At the DFT (PBEsol) level, Ca2SnBiO6 (space group R3) shows a DOS within ~0.2 eV of E_F of 0.282 states/eV per atom.

According to HSE06 hybrid DFT, CuSbS (space group Pmn21) (with the lattice vectors of CuSbSe) has a DOS within ~0.2 eV of E_F of 0.261 states/eV per atom.

According to r2SCAN meta-GGA, Cu5Ag2Ni (space group Pmmm) has a DOS within ~0.2 eV of E_F of 0.343 states/eV per atom.

According to SG4, BiHfBa2O6 (space group P-1) (biaxial ε_∥ = -2.4%, (010) plane) has a DOS within ~0.2 eV of E_F of 0.243 states/eV per atom.